Cs4HgTeF4 in P3m1 | HSE06 with spin-orbit coupling | overall share of the conduction edge's spins on one axis in HSE06 50 % | valley splitting of the valence edge in HSE06 0.000 meV | excess of the least direct gap over the band gap with spin-orbit coupling in HSE06 0.00 eV